DFT results

At the DFT (LDA) level, rhombohedral RuCoNi2Al4 in No. 166 (biaxially strained by +1.6% in the (0001) plane, cell otherwise fixed) shows a magnetic moment of 0.00 μB/atom.

At the DFT-PBE level, Mn4Te3Se in Pm-3m (on the lattice of Ca4Te3Se) shows a magnetic moment of 2.50 μB/atom.

According to AM05, rhombohedral CdMnSSe in No. 160 (remark: not the ground state) has a magnetic moment of 1.25 μB/atom.

At the DFT-r2SCAN level, monoclinic MnP2O7 in No. 4 shows a magnetic moment of 0.30 μB/atom.

At the DFT-PBE level, orthorhombic ZrNiSi in No. 62 shows a magnetic moment of 0.00 μB/atom.

According to PBE+U, monoclinic ScFeO3 in No. 9 has a magnetic moment of 0.00 μB/atom.

According to DFT-r2SCAN, tetragonal Sr2ZrRuO6 in No. 87 has a magnetic moment of 0.20 μB/atom.

At the DFT-PBE level, trigonal LuScMn2O6 in No. 164 shows a magnetic moment of 0.77 μB/atom.

According to DFT-r2SCAN, trigonal V2Ag5O6 in No. 162 has a magnetic moment of 0.14 μB/atom.

According to PBE+U, tetragonal cobalt tantalate in No. 136 (+1.5% axial strain in the [100] direction) has a magnetic moment of 0.33 μB/atom.

At the DFT-PBE level, MnFePtPd in Pmmm (remark: not the ground state) shows a magnetic moment of 1.89 μB/atom.

According to DFT-PBE, spherocobaltite (cobalt carbonate) (FM) has a magnetic moment of 0.60 μB/atom.

According to DFT-r2SCAN, MnCl3 in R-3 has a magnetic moment of 1.00 μB/atom.

According to PBE+U, orthorhombic Mg4GdCu in No. 65 has a magnetic moment of 0.00 μB/atom.

According to DFT-PBE, cubic Ru3HgC in No. 221 (-3% axial strain in the [110] direction) (remark: doubtful) has a magnetic moment of 0.13 μB/atom.

According to DFT-PBEsol, CdMnTe2 in P3m1 (on the lattice of CdZnTe2) has a magnetic moment of 1.25 μB/atom.

According to DFT-PBEsol, TiTa2 in Fd-3m (on the lattice of HfTa2) has a magnetic moment of 0.36 μB/atom.

At the DFT-PBE level, tetragonal CoCuAl2 in No. 123 (P = 5 GPa) shows a magnetic moment of 0.11 μB/atom.

According to PBE+U, α-ferrous sulfate in No. 63 (uniaxial [100] strain of +2.4%, laterally clamped) has a magnetic moment of 0.67 μB/atom.

At the DFT-PBEsol level, cubic MnRhNiSn in No. 216 shows a magnetic moment of 1.05 μB/atom. As measured, MnRhNiSn (L2_1 Heusler, Fm-3m) has a saturation moment per atom of 1.01 μB.

According to DFT (LDA), La2TiMnS6 in Fm-3m has a magnetic moment of 0.20 μB/atom.

According to rev-vdW-DF2, CdI2-type iron(II) iodide (under biaxial strain of +2% in the (0001) plane) has a magnetic moment of 0.00 μB/atom.

According to DFT-r2SCAN, orthorhombic PtMnFeO4 in No. 74 has a magnetic moment of 0.14 μB/atom.

According to DFT-PBE, Co9HgTlPb in I4mm has a magnetic moment of 1.07 μB/atom.